Calculated properties

PBE gives rhombohedral In2PSb(11-20) in R-3m (8.0 Å slab) a mean distance to the closest neighbouring atom of 2.760 angstrom, a film thickness measured between the outermost atomic centers of 6.337 angstrom and a shortest interatomic distance of 2.573 angstrom.